First-principles data

r2SCAN meta-GGA run on EuSnNP (P3m1) finished: D(E) averaged from about 0.2 eV below to about 0.2 eV above E_F = 0.799 states/eV per atom, average Fermi velocity = 1.731 10⁵ m/s, maximum site-projected spin moment = 6.320 μ_B
PW91 run on Mn3Ge (#221) finished: D(E) averaged from about 0.2 eV below to about 0.2 eV above E_F = 1.085 states/eV per atom, average Fermi velocity = 1.933 10⁵ m/s, DOS spin polarization near E_F = 59.31 %